First-principles data

We ran vdW-DF on the (100) surface of In2GaAl3As6 (C2/m) (13.6 Å film) (remark: doubtful: it includes the strain energy of another functional's geometry) and found that its surface energy γ is 0.4 J/m^2.
When the (1 1 0) facet of L10 iron palladium (7.7 Å thin film) is calculated with MEAM (force field), the surface energy γ is 2.1 J/m^2.
We ran PBEsol on the (11-20) surface of ScAlCTe (R3m) (11.4 Å film) and found that its surface energy γ is 0.7 J/m^2.
When the (1 1 0) facet of SiCO4 (C2221, #20) (4.5 Å thin film) is calculated with SevenNet-0+D3(BJ) (machine-learned potential), the surface energy γ is 0.6 J/m^2.
We ran MACE-MPA-0 (machine-learned potential) on the (0 1 0) facet of HfWO4 (Cmmm, #65) (13.9 Å thin film) and found that its surface energy γ is 1.0 J/m^2.
We ran MEAM (force field) on the (10-10) facet of alpha-zirconium (8.3 Å thin film) and found that its surface energy γ is 2.9 J/m^2. When Zr (α (hcp), P63/mmc) is measured, the mean surface energy is 1.9 J/m².
When the (1 1 0) facet of HfZr2CN2 (I4mm, #107) (6.9 Å thin film) is calculated with SevenNet-l3i5 (machine-learned potential), the surface energy γ is 1.4 J/m^2.
When the (1 0 0) facet of Ni2TlS2 (I4/mmm, #139) (3.7 Å thin film) is calculated with LDA, the surface energy γ is 0.6 J/m^2.
When the (1 0 0) facet of FeCoNi (I4mm, #107) (4.9 Å thin film) is calculated with MEAM (force field), the surface energy γ is 2.1 J/m^2.
When the (11-20) facet of rhombohedral germanium telluride (12.7 Å thin film) is calculated with RPBE (remark: doubtful: it includes the strain energy of another functional's geometry), the surface energy γ is 0.1 J/m^2.
We ran PBE on the (11-20) facet of PtAuSn2 (P-3m1, #164) (6.4 Å thin film) and found that its surface energy γ is 0.8 J/m^2.
When the (001) surface of LuTaO4 (P2/c) (7.9 Å film) is calculated with PBE+rVV10L (remark: doubtful: it includes the strain energy of another functional's geometry), the surface energy γ is 1.6 J/m^2.
When the (1 1 0) facet of Ru2CoNi (Pmmm, #47) (6.3 Å thin film) is calculated with r²SCAN+rVV10 (remark: doubtful: it includes the strain energy of another functional's geometry), the surface energy γ is 2.5 J/m^2.
When the (0 0 1) facet of IrO2 (iridium oxide) (P42/mnm, #136) (7.9 Å thin film) is calculated with PBE (remark: doubtful: it includes the strain energy of another functional's geometry), the surface energy γ is 2.5 J/m^2.
We ran LAK on the (1 0 0) facet of Al3PSb2 (Imm2, #44) (10.5 Å thin film) (remark: doubtful: it includes the strain energy of another functional's geometry) and found that its surface energy γ is 0.7 J/m^2.
When the (1 0 0) facet of orthorhombic perovskite strontium hafnate (Pnma, #62) (5.8 Å thin film) is calculated with r²SCAN, the surface energy γ is 1.3 J/m^2.
We ran MS2 on the (1 0 0) facet of TeSe (C2, #5) (5.6 Å thin film) (remark: doubtful: it includes the strain energy of another functional's geometry) and found that its surface energy γ is 0.4 J/m^2.
When the (0 1 0) facet of AlGaAs2 (Cm, #8) (9.9 Å thin film) is calculated with PBE+D3(BJ) (remark: doubtful: it includes the strain energy of another functional's geometry), the surface energy γ is 0.8 J/m^2.
When the (110) surface of InAlGaAs3 (C2221) (11.0 Å film) is calculated with PET-OMAD-S (machine-learned potential), the surface energy γ is 1.1 J/m^2.
We ran RPBE on the (11-20) surface of InGaAsSb (R3m) (6.6 Å film) (remark: doubtful: it includes the strain energy of another functional's geometry) and found that its surface energy γ is 0.3 J/m^2.
We ran SevenNet-l3i5+D3(BJ) (machine-learned potential) on the (0 1 0) facet of Ba2LaNbO6 (C2/m, #12) (12.3 Å thin film) and found that its surface energy γ is 1.2 J/m^2.
We ran PET-MAD-S 1.6+D3(BJ) (machine-learned potential) on the (11-20) facet of In2SbBi (R3m, #160) (7.2 Å thin film) and found that its surface energy γ is 0.5 J/m^2.
We ran PBE on the (0 0 1) facet of FeSi-type ruthenium monosilicide (P213, #198) (9.5 Å thin film) and found that its surface energy γ is 2.1 J/m^2.
We ran PET-MAD-S 1.6+D3(BJ) (machine-learned potential) on the (100) surface of CsLiTeO4 (I-4) (15.1 Å film) and found that its surface energy γ is 0.4 J/m^2.
When the (1 1 0) facet of chalcopyrite silver indium selenide (I-42d, #122) (8.6 Å thin film) is calculated with PET-MAD-S 1.6 (machine-learned potential), the surface energy γ is 0.3 J/m^2.
When the (11-20) facet of Si2CGe (P3m1, #156) (8.7 Å thin film) is calculated with PET-OMAD-S (machine-learned potential), the surface energy γ is 0.5 J/m^2.
We ran r²SCAN on the (11-20) facet of Sn4C3Ge (R3m, #160) (5.7 Å thin film) (remark: doubtful: it includes the strain energy of another functional's geometry) and found that its surface energy γ is 0.5 J/m^2.
When the (11-20) facet of TaWN2 (P-6m2, #187) (4.3 Å thin film) is calculated with PBEsol, the surface energy γ is 2.8 J/m^2.
When the (010) surface of Ba3Zn2As4 (C2/m) (6.8 Å film) is calculated with PET-OMat-S+D3(BJ) (machine-learned potential), the surface energy γ is 0.8 J/m^2.
We ran LDA on the (100) surface of Pd2Au3Ag (C2/m) (9.3 Å film) (remark: doubtful: it includes the strain energy of another functional's geometry) and found that its surface energy γ is 1.6 J/m^2.
We ran r²SCAN on the (1 1 0) facet of rock-salt lead sulfide (10.4 Å thin film) (remark: doubtful: it includes the strain energy of another functional's geometry) and found that its surface energy γ is 0.6 J/m^2.
When the (111) surface of Fe (Fm-3m) (3.9 Å film) is calculated with MACE-MPA-0 (machine-learned potential), the surface energy γ is 2.0 J/m^2. Experiment gives Fe (Im-3m) a mean surface energy of 2.17 J/m².